amorphous SiBCN (hydrogen content 8 at.%, cell composition Si₂₈B₂₄N₅₄C₈H₁₀), one N2 molecule
functional: transition-state theory on PBE0-D3(BJ) on r²SCAN+rVV10 geometries
remark: not checked against measurements; the glass is a bond-switching model; for the intact gas, which may also react with the glass; uncertain by an order of magnitude or more; a real film may be far more permeable; in some cells what the saddle joins is unconfirmed, or the top is approximate, as no saddle converged, or counted from a lower form of the glass
log₁₀[P/(mol m⁻¹ s⁻¹ Pa⁻¹)] for the dilute gas at 25 °C, 5-cell median: -37.2
log₁₀[P/(mol m⁻¹ s⁻¹ Pa⁻¹)] for the dilute gas at 200 °C, 5-cell median: -29.2
log₁₀[P/(mol m⁻¹ s⁻¹ Pa⁻¹)] for the dilute gas at 400 °C, 5-cell median: -25.0

a-SiCN:H (39 at.% H, Si₃₆N₂₂C₂₈H₅₄), one CH4 molecule, in the limiting constriction of one cell, whose centre lies 1.97 Å from the nearest atom of the undistorted network, shortest contact 1.91 Å for H···H
functional: transition-state theory on r²SCAN+rVV10
remark: not checked against measurements; the glass is a bond-switching model; one of the path's saddles is unconfirmed, so the barrier may be too low; uncertain by an order of magnitude or more; a real film may be far more permeable
log10 of that cell's dilute-gas permeability in mol/(m s Pa) at 25 °C: -27.9
log10 of that cell's dilute-gas permeability in mol/(m s Pa) at 200 °C: -23.2
log10 of that cell's dilute-gas permeability in mol/(m s Pa) at 400 °C: -20.8

BPSG dielectric containing three boron and two phosphorus atoms per 14 silicon atoms (represented by Si₂₈B₆P₄O₇₅), one HF molecule
functional: transition-state theory on PBE0-D3(BJ) on r²SCAN+rVV10 geometries
remark: not checked against measurements; the glass is a bond-switching model; may hold only below about 10^1 Pa; for the intact gas, which may also react with the glass; uncertain by an order of magnitude or more; a real film may be far more permeable
log₁₀[P/(mol m⁻¹ s⁻¹ Pa⁻¹)] for the dilute gas at 25 °C, 5-cell median: -16.3

amorphous SiN:H network in which H makes up 20% of the atoms (Si₄₄N₆₂H₂₆ cell), one Kr atom
functional: transition-state theory on r²SCAN+rVV10
remark: not checked against measurements; the glass is a bond-switching model; uncertain by an order of magnitude or more; a real film may be far more permeable
log₁₀[P/(mol m⁻¹ s⁻¹ Pa⁻¹)] for the dilute gas at 25 °C, 5-cell median: -86.4
log₁₀[P/(mol m⁻¹ s⁻¹ Pa⁻¹)] for the dilute gas at 200 °C, 5-cell median: -59.9
log₁₀[P/(mol m⁻¹ s⁻¹ Pa⁻¹)] for the dilute gas at 400 °C, 5-cell median: -46.4

amorphous SiOCN (hydrogen content 11 at.%, cell composition Si₄₀O₄₀N₁₈C₁₀H₁₄), one Ne atom, at the diffusion bottleneck of one supercell, ring containing 9 Si, 6 N and 3 O, centred 1.61 Å from the nearest atom of the undistorted network, closest approach Ne···H 1.99 Å
functional: transition-state theory on r²SCAN+rVV10
remark: not checked against measurements; the glass is a bond-switching model; uncertain by an order of magnitude or more; a real film may be far more permeable
log10 of that cell's dilute-gas permeability in mol/(m s Pa) at 25 °C: -18.8
log10 of that cell's dilute-gas permeability in mol/(m s Pa) at 200 °C: -16.9
log10 of that cell's dilute-gas permeability in mol/(m s Pa) at 400 °C: -15.9

compacted SiO₂ glass, one H2O molecule
functional: transition-state theory on r²SCAN+rVV10
remark: not checked against measurements; the glass is a bond-switching model; uncertain by an order of magnitude or more; a real film may be far more permeable; in some cells a lower path may be missing
log₁₀[P/(mol m⁻¹ s⁻¹ Pa⁻¹)] for the dilute gas at 200 °C, 5-cell median: -23.4
log₁₀[P/(mol m⁻¹ s⁻¹ Pa⁻¹)] for the dilute gas at 400 °C, 5-cell median: -21.0
log₁₀[P/(mol m⁻¹ s⁻¹ Pa⁻¹)] for the dilute gas at 900 °C, 5-cell median: -18.4

amorphous phase of HfSiO₄, one Ar atom
functional: transition-state theory on PBE0-D3(BJ) on r²SCAN+rVV10 geometries
remark: not checked against measurements; a learned potential made the glass; uncertain by an order of magnitude or more; a real film may be far more permeable; in some cells the top is approximate, as no saddle converged
log₁₀[P/(mol m⁻¹ s⁻¹ Pa⁻¹)] for the dilute gas at 25 °C, 5-cell median: -50.2
log₁₀[P/(mol m⁻¹ s⁻¹ Pa⁻¹)] for the dilute gas at 200 °C, 5-cell median: -36.9
log₁₀[P/(mol m⁻¹ s⁻¹ Pa⁻¹)] for the dilute gas at 400 °C, 5-cell median: -30.1
log₁₀[P/(mol m⁻¹ s⁻¹ Pa⁻¹)] for the dilute gas at 900 °C, 5-cell median: -23.3

amorphous silicon oxycarbide with 9% C and no H (modelled as Si42C10O64), one NO molecule, at one cell's bottleneck, in a ring of 7 Si and 7 O atoms, centred 2.29 Å from the nearest atom of the undisturbed glass, closest contact O to O 2.50 Å
functional: transition-state theory on r²SCAN+rVV10
remark: not checked against measurements; the glass is a bond-switching model; the search can miss sites where the gas takes an electron or reacts; the barrier is only a lower bound for its path; uncertain by an order of magnitude or more; a real film may be far more permeable
log10 of that cell's dilute-gas permeability in mol/(m s Pa) at 25 °C: -23.5
log10 of that cell's dilute-gas permeability in mol/(m s Pa) at 200 °C: -20.5
log10 of that cell's dilute-gas permeability in mol/(m s Pa) at 400 °C: -18.9
log10 of that cell's dilute-gas permeability in mol/(m s Pa) at 900 °C: -17.2

Si₃₂C₁₆O₄₈H₃₂ supercell representing OSG (SiCOH) with one CH₂ bridge per three oxygen bridges, one N2 molecule, at the bottleneck of one simulation cell, within a ring of 7 Si and 7 O, centered 2.47 Å from the nearest atom of the unperturbed glass, shortest contact N···O 2.69 Å
functional: transition-state theory on r²SCAN+rVV10
remark: not checked against measurements; the glass is a bond-switching model; uncertain by an order of magnitude or more; a real film may be far more permeable
log10 of that cell's dilute-gas permeability in mol/(m s Pa) at 25 °C: -23.5
log10 of that cell's dilute-gas permeability in mol/(m s Pa) at 200 °C: -20.4
log10 of that cell's dilute-gas permeability in mol/(m s Pa) at 400 °C: -18.8

amorphous phase of Al₂SiO₅, one H2O molecule
functional: transition-state theory on r²SCAN on r²SCAN+rVV10 geometries
remark: not checked against measurements; a learned potential made the glass; may hold only below about 10^-7 Pa; for the intact gas, which may also react with the glass; uncertain by an order of magnitude or more; a real film may be far more permeable; in some cells a lower path may be missing, or one of the path's saddles is unconfirmed, so the barrier may be too low
log₁₀[P/(mol m⁻¹ s⁻¹ Pa⁻¹)] for the dilute gas at 25 °C, 5-cell median: -35.3

amorphous HfO2, one Kr atom, at one cell's bottleneck, in a ring of 6 Hf and 6 O atoms, centred 0.51 Å from the nearest atom of the undisturbed glass, closest contact Kr to Hf 2.55 Å
functional: transition-state theory on r²SCAN+rVV10
remark: not checked against measurements; a learned potential made the glass; bonds of the glass change; one of the path's saddles is unconfirmed, so the barrier may be too low; a lower path may be missing; uncertain by an order of magnitude or more; a real film may be far more permeable
log10 of that cell's dilute-gas permeability in mol/(m s Pa) at 25 °C: -123.2
log10 of that cell's dilute-gas permeability in mol/(m s Pa) at 200 °C: -83.0
log10 of that cell's dilute-gas permeability in mol/(m s Pa) at 400 °C: -62.6

a-C:H with 36 at.% H (modeled as C₉₆H₅₄), one Kr atom
functional: transition-state theory on r²SCAN+rVV10
remark: not checked against measurements; the glass is a bond-switching model; uncertain by an order of magnitude or more; a real film may be far more permeable
log₁₀[P/(mol m⁻¹ s⁻¹ Pa⁻¹)] for the dilute gas at 25 °C, 5-cell median: -62.8
log₁₀[P/(mol m⁻¹ s⁻¹ Pa⁻¹)] for the dilute gas at 200 °C, 5-cell median: -44.8
log₁₀[P/(mol m⁻¹ s⁻¹ Pa⁻¹)] for the dilute gas at 400 °C, 5-cell median: -35.7

a-SiCN:H (21 at.% H, Si₄₆N₃₂C₂₆H₂₈), one HF molecule
functional: transition-state theory on r²SCAN+rVV10
remark: not checked against measurements; the glass is a bond-switching model; for the intact gas, which may also react with the glass; may be too low, as a cell with no path isn't counted; uncertain by an order of magnitude or more; a real film may be far more permeable; in some cells the gas reacts beyond the saddle, or one of the path's saddles is unconfirmed, so the barrier may be too low
log₁₀[P/(mol m⁻¹ s⁻¹ Pa⁻¹)] for the dilute gas at 200 °C, 3-cell median: -18.6
log₁₀[P/(mol m⁻¹ s⁻¹ Pa⁻¹)] for the dilute gas at 400 °C, 3-cell median: -17.4

amorphous phase of TiO₂, one He atom, bottleneck of one cell, d(center–nearest atom) = 1.77 Å in the unperturbed host, guest–host d_min = 2.03 Å for He···O
functional: transition-state theory on r²SCAN+rVV10
remark: not checked against measurements; a learned potential made the glass; what the saddle joins is unconfirmed; the barrier is only a lower bound for its path; uncertain by an order of magnitude or more; a real film may be far more permeable
log10 of that cell's dilute-gas permeability in mol/(m s Pa) at 25 °C: -35.6
log10 of that cell's dilute-gas permeability in mol/(m s Pa) at 200 °C: -27.4
log10 of that cell's dilute-gas permeability in mol/(m s Pa) at 400 °C: -23.3

porous organosilicate glass (SiCOH) with two methyl groups to three Si (modelled as Si27C18O45H54), one Xe atom
functional: transition-state theory on PBE0-D3(BJ) on r²SCAN+rVV10 geometries
remark: not checked against measurements; the glass is a bond-switching model; uncertain by an order of magnitude or more; a real film may be far more permeable; in some cells the gas only turns or shifts at the saddle, or one of the path's saddles is unconfirmed, so the barrier may be too low, or the top is approximate, as no saddle converged
log₁₀[P/(mol m⁻¹ s⁻¹ Pa⁻¹)] for the dilute gas at 25 °C, 5-cell median: -11.7
log₁₀[P/(mol m⁻¹ s⁻¹ Pa⁻¹)] for the dilute gas at 200 °C, 5-cell median: -12.4
log₁₀[P/(mol m⁻¹ s⁻¹ Pa⁻¹)] for the dilute gas at 400 °C, 5-cell median: -12.8

methyl-terminated OSG (SiCOH) with Me/Si = 1.0 (Si₂₂C₂₂O₃₃H₆₆ cell), one CO2 molecule
functional: transition-state theory on r²SCAN on r²SCAN+rVV10 geometries
remark: not checked against measurements; the glass is a bond-switching model; uncertain by an order of magnitude or more; a real film may be far more permeable; in some cells a lower path may be missing, or one of the path's saddles is unconfirmed, so the barrier may be too low, or the gas only turns or shifts at the saddle
log₁₀[P/(mol m⁻¹ s⁻¹ Pa⁻¹)] for the dilute gas at 25 °C, 5-cell median: -20.8
log₁₀[P/(mol m⁻¹ s⁻¹ Pa⁻¹)] for the dilute gas at 200 °C, 5-cell median: -18.6
log₁₀[P/(mol m⁻¹ s⁻¹ Pa⁻¹)] for the dilute gas at 400 °C, 5-cell median: -17.4

methylated silica glass (SiCOH) with three Si atoms per methyl group (simulation cell Si₃₀C₁₀O₅₅H₃₀), one He atom, bottleneck of one cell, d(center–nearest atom) = 1.97 Å in the unperturbed host, guest–host d_min = 2.14 Å for He···H
functional: transition-state theory on r²SCAN+rVV10
remark: not checked against measurements; the glass is a bond-switching model; what the saddle joins is unconfirmed; the top is approximate, as no saddle converged; uncertain by an order of magnitude or more; a real film may be far more permeable
log10 of that cell's dilute-gas permeability in mol/(m s Pa) at 25 °C: -14.9
log10 of that cell's dilute-gas permeability in mol/(m s Pa) at 200 °C: -14.1
log10 of that cell's dilute-gas permeability in mol/(m s Pa) at 400 °C: -13.6

amorphous Ta2O5, one H2O molecule
functional: transition-state theory on r²SCAN on r²SCAN+rVV10 geometries
remark: not checked against measurements; a learned potential made the glass; for the intact gas, which may also react with the glass; uncertain by an order of magnitude or more; a real film may be far more permeable; in some cells a lower path may be missing, or the top is approximate, as no saddle converged, or the gas reacts beyond the saddle, or one of the path's saddles is unconfirmed, so the barrier may be too low
log₁₀[P/(mol m⁻¹ s⁻¹ Pa⁻¹)] for the dilute gas at 200 °C, 5-cell median: -29.2
log₁₀[P/(mol m⁻¹ s⁻¹ Pa⁻¹)] for the dilute gas at 400 °C, 5-cell median: -25.1

hydrogenated amorphous silicon, with 10% H (modelled as H12Si108), one Ne atom, at one cell's bottleneck, in a ring of 8 Si atoms, centred 2.29 Å from the nearest atom of the undisturbed glass, closest contact Ne to Si 2.47 Å
functional: transition-state theory on r²SCAN+rVV10
remark: not checked against measurements; a learned potential made the glass; uncertain by an order of magnitude or more; a real film may be far more permeable
log10 of that cell's dilute-gas permeability in mol/(m s Pa) at 25 °C: -49.9
log10 of that cell's dilute-gas permeability in mol/(m s Pa) at 200 °C: -36.7
log10 of that cell's dilute-gas permeability in mol/(m s Pa) at 400 °C: -30.0

amorphous phase of Si₄O₅N₂, one CO molecule
functional: transition-state theory on r²SCAN on r²SCAN+rVV10 geometries
remark: not checked against measurements; a learned potential made the glass; for the intact gas, which may also react with the glass; uncertain by an order of magnitude or more; a real film may be far more permeable
log₁₀[P/(mol m⁻¹ s⁻¹ Pa⁻¹)] for the dilute gas at 25 °C, 5-cell median: -47.7
log₁₀[P/(mol m⁻¹ s⁻¹ Pa⁻¹)] for the dilute gas at 200 °C, 5-cell median: -35.8
log₁₀[P/(mol m⁻¹ s⁻¹ Pa⁻¹)] for the dilute gas at 400 °C, 5-cell median: -29.7
log₁₀[P/(mol m⁻¹ s⁻¹ Pa⁻¹)] for the dilute gas at 900 °C, 5-cell median: -23.5

x = 1.5 composition of a-SiOₓ modeled by Si₄₄O₆₆, one H2 molecule, at the bottleneck of one simulation cell, within a ring of 6 Si and 6 O, centered 2.23 Å from the nearest atom of the unperturbed glass, shortest contact H···O 2.46 Å
functional: transition-state theory on r²SCAN+rVV10
remark: not checked against measurements; the glass is a bond-switching model; uncertain by an order of magnitude or more; a real film may be far more permeable
log10 of that cell's dilute-gas permeability in mol/(m s Pa) at 25 °C: -19.3
log10 of that cell's dilute-gas permeability in mol/(m s Pa) at 200 °C: -16.9
log10 of that cell's dilute-gas permeability in mol/(m s Pa) at 400 °C: -15.7
log10 of that cell's dilute-gas permeability in mol/(m s Pa) at 900 °C: -14.3

amorphous phase of Al₂O₃, one Ne atom
functional: transition-state theory on r²SCAN on r²SCAN+rVV10 geometries
remark: not checked against measurements; a learned potential made the glass; uncertain by an order of magnitude or more; a real film may be far more permeable
log₁₀[P/(mol m⁻¹ s⁻¹ Pa⁻¹)] for the dilute gas at 25 °C, 5-cell median: -64.5
log₁₀[P/(mol m⁻¹ s⁻¹ Pa⁻¹)] for the dilute gas at 200 °C, 5-cell median: -45.8
log₁₀[P/(mol m⁻¹ s⁻¹ Pa⁻¹)] for the dilute gas at 400 °C, 5-cell median: -36.3

amorphous phase of ZrO₂, one Ne atom
functional: transition-state theory on PBE0-D3(BJ) on r²SCAN+rVV10 geometries
remark: not checked against measurements; a learned potential made the glass; uncertain by an order of magnitude or more; a real film may be far more permeable
log₁₀[P/(mol m⁻¹ s⁻¹ Pa⁻¹)] for the dilute gas at 25 °C, 5-cell median: -66.5
log₁₀[P/(mol m⁻¹ s⁻¹ Pa⁻¹)] for the dilute gas at 200 °C, 5-cell median: -47.0
log₁₀[P/(mol m⁻¹ s⁻¹ Pa⁻¹)] for the dilute gas at 400 °C, 5-cell median: -37.2

phosphosilicate glass with one P to eight Si (modelled as Si32P4O74), one triplet O2 molecule, at one cell's bottleneck, in a ring of 9 Si, 1 P and 10 O atoms, centred 2.18 Å from the nearest atom of the undisturbed glass, closest contact O to O 2.55 Å
functional: transition-state theory on r²SCAN+rVV10
remark: not checked against measurements; the glass is a bond-switching model; the search can miss sites where the gas takes an electron or reacts; uncertain by an order of magnitude or more; a real film may be far more permeable
log10 of that cell's dilute-gas permeability in mol/(m s Pa) at 25 °C: -25.4
log10 of that cell's dilute-gas permeability in mol/(m s Pa) at 200 °C: -21.7
log10 of that cell's dilute-gas permeability in mol/(m s Pa) at 400 °C: -19.8
log10 of that cell's dilute-gas permeability in mol/(m s Pa) at 900 °C: -17.7